Crystal; Space group; Method; Bulk modulus [GPa]
Rb3LaAc2O6; C2/m; r²SCAN; 65
Sc3AuIn2; P4/mmm; r²SCAN; 81
Ba3CeRe2N8; P-3m1, trigonal; r²SCAN; 86
MnGaF5·2H2O; Imma; r2SCAN+U; 62
YScN2; R-3m, rhombohedral; r²SCAN; 187
ZrPdCu4; F-43m; r²SCAN; 169
gamma-Cu9In4; -; r²SCAN; 121
BaPdGe2; Pmmn, orthorhombic; r²SCAN; 58
Cu3Ni3S8; R-3m, rhombohedral; r²SCAN; 107
Cu2PS5; P1, triclinic; r2SCAN+rVV10; 32
Sr3Ga2SnSi; Imm2, orthorhombic; r²SCAN; 43
marcasite LiO2; Pnnm, orthorhombic; r²SCAN; 54
La2Co2Cu; Immm, orthorhombic; r²SCAN; 71
Ti3C2O; C2/m; r²SCAN; 250
Sc5RhIn4; P4/mmm, tetragonal; r²SCAN; 80
C21H15BiO6; R3; r2SCAN+rVV10; 16